Calculations on substitutional S on the Al site at the Σ3 (112)[1-10] symmetric tilt grain boundary of CsCl-type IrAl (substituted for Al where the boundary is most open, one solute atom per 0.88 nm² of grain boundary) with r2SCAN (remark: not checked against measurements) yield a segregation energy from a substitutional site in bulk IrAl (negative if bound) of -1.10 eV.